{"compound": "4H-SiC", "space_group": "P6₃mc", "system": "Si_C-Si_C associate, 4H polytype, charge +1, spin 1/2, on the hexagonal site of C and the hexagonal site of C, about Cs symmetry, nucleus: Si with 3 C at 1.86 to 1.87 Å and 1 Si at 2.22 Å, 2.22 Å from the atom with the most spin, mean of 2 alike", "method": "PBEsol on HSE06 geometries", "remark": "the isotropic part lacks core polarization", "²⁹Si Fermi contact term [MHz]": -45.0, "anisotropic HF interaction constant b for ²⁹Si (defined by A∥ = a + 2b) [MHz]": -14.3}